DFT results

BLYP predicts that a substitutional lead impurity at the bismuth site in monoclinic bismuth oxysulphide (C2/c) (1 out of 16) (remark: doubtful: the moment doesn't fit the electron count, so bands are partly filled on this k-mesh) has a total magnetization of the cell of 0.711 μB and a maximum local spin moment of 0.175 μB.
GGA-PBEsol gives a neutral boron-on-nickel antisite (12-fold site) in cubic Fe<sub>3</sub>Ni<sub>20</sub>B<sub>6</sub> (iron nickel boride) (Fm-3m) (29-atom supercell, elemental reference states) a formation energy E<sub>f</sub> of 1.34 eV.
r²SCAN gives tetragonal VNbO<sub>4</sub> (vanadium niobium oxide) (P-42<sub>1</sub>m) a unit cell dimension a of 4.680 Å, a c-axis lattice parameter of 6.035 Å, a ρ<sub>calc</sub> of 5.223 g/cm3, an average nearest-neighbor distance ⟨d<sub>NN</sub>⟩ of 1.962 Å and a minimum atomic pair distance r<sub>min</sub> of 1.938 Å.
HSE predicts that a substitutional indium impurity at the germanium site in orthorhombic ordered Sn<sub>0.125</sub>Ge<sub>0.125</sub>Si<sub>0.75</sub> (Pmm2) (1 out of 4) has a calculated largest energy gap near the Fermi level of 0.340 eV and a calculated ε(lowest unoccupied) − ε(highest occupied) of 0.000 eV.
HSEsol gives the neutral boron interstitial in tetragonal Sr-Zn-In compound Sr<sub>4</sub>ZnIn (P4/mmm) (24-atom host supercell) an electronic DOS in a window of about ±0.4 eV centered on the Fermi energy of 0.650 states/eV per atom.
r²SCAN predicts that a substitutional carbon impurity at the sulfur site (3-fold site) in cubic Al<sub>5</sub>S<sub>8</sub> (aluminum sulfide) (F-43m) (1 out of 32) has a substitution energy E<sub>sub</sub> of 0.86 eV.
rMS-RPBEl gives the neutral carbon interstitial in orthorhombic Ni-Cu-Sn compound NiCu<sub>11</sub>Sn<sub>4</sub> (Pmm2) (32-atom supercell, elemental reference states) (remark: doubtful: it includes the strain energy of another functional's geometry) a formation energy E<sub>f</sub> of 3.14 eV.
HSE gives MgNb3O8 (Cm) an E<sub>f</sub> of -2.74 eV/atom.
HSE predicts that a substitutional sulfur impurity at the oxygen site (next to 2 Ca and 2 Sn) in orthorhombic Ca<sub>3</sub>Sn<sub>2</sub>O<sub>7</sub> (calcium tin oxide) (Cmc2<sub>1</sub>) (1 out of 14) has a unit cell dimension a of 20.40 Å, a unit cell dimension b of 5.651 Å, a c-axis lattice parameter of 5.713 Å, an avg. dopant–NN distance (4 neighbors) of 2.567 Å and a change in cell volume per atom of 5.065 %.
MS2 gives the (110) surface of cubic HfSeTe (F-43m) (11.0 Å slab) (remark: doubtful: the gap is so narrow that the bands may be crossed or inverted) a calculated E<sub>g</sub> of 0.10 eV.
GGA-PBEsol predicts that tetragonal Sc-Zr compound ScZr<sub>8</sub> (I4/mmm) (remark: without LO-TO splitting) has a highest phonon wavenumber at q = 0 (without LO–TO splitting) of 197 cm^-1.
GGA-PBEsol predicts that the (110) surface of B2 ZnEr (Pm-3m) (9.9 Å slab) (remark: doubtful: the run may have ended in a false, metastable or unconverged electronic or spin state) has an electronic DOS in a window of about ±0.2 eV centered on the Fermi energy of 3.645 states/eV per atom.
MS1 gives tetragonal Ba-Pt-Al compound BaPt<sub>2</sub>Al<sub>2</sub> (P4/nmm) (remark: doubtful: it includes the strain energy of another functional's geometry) an E<sub>f</sub> of -0.91 eV/atom.
BEEF-vdW gives GdPd2SiGe (Cmcm) (remark: doubtful: it includes the strain energy of another functional's geometry) an energy relative to the composition-weighted average of GdPd<sub>2</sub>Si<sub>2</sub> and GdPd<sub>2</sub>Ge<sub>2</sub> in their I4/mmm forms of -0.677 meV atom⁻¹.
r²SCAN gives the (111) surface of cubic V-Cr compound VCr (Fd-3m) (13.3 Å slab) an average nearest-neighbor distance ⟨d<sub>NN</sub>⟩ of 2.389 Å, a film thickness measured between the outermost atomic centers of 11.91 Å and a minimum atomic pair distance r<sub>min</sub> of 2.181 Å.
CHGNet 0.3.0 (machine-learned potential) gives orthorhombic CaMgV<sub>4</sub>O<sub>10</sub> (calcium magnesium vanadium oxide) (Amm2) (remark: doubtful: the cell and its end members may not have kept one structure) an energy relative to the composition-weighted average of MgV<sub>2</sub>O<sub>5</sub> and CaV<sub>2</sub>O<sub>5</sub> in their Cmcm forms of 7.608 meV atom⁻¹.